First-principles data

chalcopyrite copper aluminum ditelluride was studied in r²SCAN+rVV10, where its conduction-band effective mass equals 0.42 m₀.

Within r²SCAN+rVV10, C12H4B2Br2Cl4 [C2/c] is found to have a conduction-band effective mass of 6.50 m₀.

Within r²SCAN+U, Ca3MnO4 [Pmmm] is found to have a conduction-band effective mass of 0.80 m₀.

Cd7P10 [Fdd2] was studied in r²SCAN, where its conduction-band effective mass equals 0.39 m₀.

Within r²SCAN+rVV10, C18H16ClN3O2 [P-1] is found to have a conduction-band effective mass of 9.90 m₀.

Within r²SCAN+rVV10, C6H12O6 [P-1] is found to have a conduction-band effective mass of 1.50 m₀.

Within r²SCAN, RuPS [P21] is found to have a conduction-band effective mass of 1.80 m₀.

Eu2PdH4 [Pnma] was studied in r²SCAN, where its conduction-band effective mass equals 1.10 m₀.